Computed values

crystal	space group	case	method	remark	result
tetragonal SrCaPb2O6	#121	-	mBJ	-	hole mass (harmonic mean over directions) 0.728 m_e
triclinic ordered Zr0.25Ti0.75O2	#1	(001) biaxial strain, ε_∥ = +1%, ε_⊥ = 0	GGA-PBE	doubtful	hole mass (harmonic mean over directions) 3.163 m_e
cubic perovskite CsSnBr3	-	(110) biaxial strain, ε_∥ = +1%, ε_⊥ = 0	DFT-LDA	-	hole mass (harmonic mean over directions) 0.036 m_e; energy relative to the unstrained cell 1.304 meV/atom; mean in-plane stress, positive in tension 0.546 GPa
Ca2NH	P-6m2	at 6 GPa	LAK	-	hole mass (harmonic mean over directions) 1.410 m_e
Al8Se5S3	Pm	+0.8% biaxial strain in the (001) plane	PBE+D3(BJ)	-	hole mass (harmonic mean over directions) 0.480 m_e; energy relative to the unstrained cell 1.101 meV/atom; mean in-plane stress, positive in tension 0.930 GPa
BaSrTi2O6	R3m	-2% biaxial strain in the (0001) plane	GGA-PBEsol	-	hole mass (harmonic mean over directions) 1.130 m_e; energy relative to the unstrained cell 11.91 meV/atom; mean in-plane stress, positive in tension -7.732 GPa
K4SnS4	P-43m	-	revPBE	doubtful	hole mass (harmonic mean over directions) 6.673 m_e
monoclinic HfSnCl8	#3	-	PBE+D3(BJ)	doubtful	hole mass (harmonic mean over directions) 2.519 m_e
trigonal In3GaSe3S	#156	-	optB88-vdW	-	hole mass (harmonic mean over directions) 0.182 m_e
trigonal In3GaSe2S2	#156	-	PBE+D3(BJ)	-	hole mass (harmonic mean over directions) 0.211 m_e
Y2CdP2Br2	R3m	-	TPSS	-	hole mass (harmonic mean over directions) 1.605 m_e
Pb2Zn5S6Se	R3m	-	GGA-PBE	-	hole mass (harmonic mean over directions) 0.545 m_e
TiSiO4	Cmmm	+1.5% biaxial strain in the (010) plane, other dimensions held	DFT-LDA	-	hole mass (harmonic mean over directions) 1.890 m_e
cubic Cs3YBr6	#225	-	r²SCAN	doubtful	hole mass (harmonic mean over directions) 2.676 m_e
SiO2	C2/c	-4.5% uniaxial strain along [010]	GLLB-SC	doubtful	hole mass (harmonic mean over directions) 4.202 m_e
trigonal Al4Te2SeS	#156	-	PBE+D3(BJ)	-	hole mass (harmonic mean over directions) 0.369 m_e; shear modulus (Hill average) 17.49 GPa; Young's modulus (Hill average) 43.74 GPa; elastic constant C11 83.63 GPa; elastic constant C12 22.71 GPa